Simulation summary

Q³ α-cristobalite SiO$_2$(101) surface (4.9 SiOH nm⁻²), band of the torsion of OH bonded to Si (mixed with the N-C stretch of CH3 bonded to N; rock of CH3 bonded to C; one mode per cell) at the reacting site after the step O-H* + Hf(NEtMe)4 → O-Hf(NEtMe)3* + HNEtMe, 1.6 nm² per periodic cell
functional: r2SCAN+rVV10
remark: such values missed their lab check in r2SCAN+rVV10; the product may have lower forms
harmonic vibrational frequency: 1000 cm⁻¹

amorphous multicomponent oxide with In, Ga and Zn cations in a mole ratio of 1:1:2, Zn atom (bonded to 4 O; 3.39 Å from the defect) at interstitial H (charge -1; as H on metal; nearest metals Zn at 1.7 Å, In at 2.1 Å, Zn at 2.3 Å, Ga at 2.6 Å and In at 3.2 Å)
functional: LAK on r2SCAN geometries
remark: such values missed their lab check; a learned potential made the glass; usually not the lowest form at this charge
⁶⁷Zn quadrupole coupling constant (C_Q): -7.8 MHz

fluorinated monoclinic ZrO2(-111), with 18.0 F per nm², ligand transfer F* + SiCl4 → Cl* + SiFCl3, which hands Cl to a top Zr atom (originally bonded to 5 F and 3 O), 1.33 nm² cell
functional: r2SCAN+rVV10
remark: the starting site has a lower form; the surface is metastable, as it has a lower form
difference in zero-point energy between the transition state and the adsorbed state (TS minus adsorbed): 0.00 eV
ZPE(TS) − ZPE(separated reactants): 0.01 eV
zero-point correction to the adsorption energy before reaction: 0.01 eV
ZPVE correction to ΔE$_{rxn}$ (separated products relative to separated reactants): 0.01 eV

bare tungsten(110), reaction Mo(MeCp)(CO)2(NO) → Mo(MeCp)(CO)(NO)* + CO* (Mo(MeCp)(CO)2(NO) = dicarbonyl(methylcyclopentadienyl)(nitrosyl)molybdenum), in-plane cell area 1.13 nm²
functional: rev-vdW-DF2//r2SCAN+rVV10
remark: not checked against measurements
reaction energy before product desorption, relative to the separated reactants: -6.16 eV

low-density a-InGaZnO$_4$ (ρ = 4.75 g/cm³), O atom (bonded to 2 In and 1 Ga; 3.64 Å from the defect) at an O vacancy (charge +2; the missing O was bonded to 1 In and 1 Ga; nearest metals In at 2.4 Å, Ga at 2.5 Å, In at 3.0 Å, Ga at 3.3 Å and Zn at 3.3 Å)
functional: r²SCAN
remark: such values missed their lab check; a learned potential made the glass; includes a lasting rearrangement of the glass
¹⁷O quadrupolar coupling constant C_Q: 5.40 MHz
EFG asymmetry parameter η: 0.70

a-Si$_3$N$_4$ with 4.3 NH$_2$/nm² and 4.3 NH/nm², reaction N-H* + HfCp2Cl2 → N-Hf(C5H5)2Cl* + HCl (HfCp2Cl2 = dichlorobis(cyclopentadienyl)hafnium), surface cell area 1.16 nm², p = 10 Pa
functional: transition-state theory on ωB97M-V//r2SCAN+rVV10
remark: r2SCAN+rVV10 missed its lab check on sticking probabilities; its edge-sharing tetrahedra may be unusually reactive; one patch of a glass that a learned potential made; the adsorbed and transition states count from slightly different forms of the surface; the adsorbed by-product has given its proton to another atom; the slab has a lower form
log10 of the net rate per site in s⁻¹ at 150 °C, ignoring competing reactions: -2.8
log10 of the net rate per site in s⁻¹ at 250 °C, ignoring competing reactions: -2.3
log10 of the net rate per site in s⁻¹ at 350 °C, ignoring competing reactions: -2.2
log10 of the net rate per site in s⁻¹ at 450 °C, ignoring competing reactions: -2.2

layered hexagonal (held flat) Al0.75Sc0.25N with La on 8.33% of the cation sites, stress-free, one quasi-random Al32Sc12La4N48 cell
functional: HSE06 on r2SCAN+rVV10 geometries
remark: not checked against measurements
energy relative to the wurtzite phase: 175.3 meV per formula unit

gas-phase reaction BMe2(nPr) → BMe2 + nPr
functional: ωB97M-V//PBE0-D3(BJ)
remark: not checked against measurements
enthalpy of bond dissociation at 298 K: 425.6 kJ/mol
reaction Gibbs free energy at 298 K and 1 bar: 369 kJ/mol
reaction Gibbs free energy at 500 K and 1 bar: 329 kJ/mol
reaction Gibbs free energy at 700 K and 1 bar: 289 kJ/mol

gaseous BCl2(OSiMe3)⁺, doublet, cation of: dichloro(trimethylsiloxy)borane
functional: ωB97X-D3(BJ)
Hirshfeld charge of the boron atom: 0.25 e
minimum Hirshfeld charge on a single Cl atom: -0.02 e
highest net charge on an individual chlorine atom from Hirshfeld population analysis: 0.00 e
Hirshfeld charge on the trimethylsiloxo ligand: 0.77 e
Hirshfeld spin on B: 0.00
Hirshfeld spin population on each Cl atom: 0.00

MoSi$_2$ in No. 139, free-standing (110) slab, 1.81 nm thick,, thickness: 8 atomic layers, top-side adsorbate: ordered O at 5.6 atoms/nm², temperature: 300 K, transport direction: [1$\bar{1}$$\bar{1}$], partitioning: atomic-sphere projection
functional: r²SCAN
proportion of the total ballistic conductance G$_{bal}$ in the oxygen adlayer: 2.4 %
fraction of the ballistic conductance carried by layer 1 from the top (Mo/Si): 22.2 %
fraction of the ballistic conductance carried by layer 2 from the top (Mo/Si): 7.1 %
fraction of the ballistic conductance carried by layer 3 from the top (Mo/Si): 5.3 %
fraction of the ballistic conductance carried by layer 4 from the top (Mo/Si): 5.4 %
fraction of the ballistic conductance carried by layer 5 from the top (Mo/Si): 5.5 %

homogeneous gas-phase silylation step AlCl3 + SiHCl3 → Al(SiCl3)Cl2 + HCl
functional: ωB97X-D3(BJ)
distance between the Al and Cl atoms of the reacting bond in the first reactant: 2.07 Å
Al–Cl Mayer bond order in the first reactant (reacting bond): 1.27
net charge on the Al atom in reactant 1 by Hirshfeld partitioning: 0.54 e
separation between the H and Si atoms of the second reactant's reacting bond: 1.47 Å
H–Si Mayer bond order in the second reactant (reacting bond): 0.94

Na_i in amorphous Ta$_3$N$_5$, net charge +1, mean of the cells
functional: HSE06 on r2SCAN geometries
remark: not checked against measurements; a learned potential made the glass
migration barrier over 10 Å from the lowest-energy site: 3.92 eV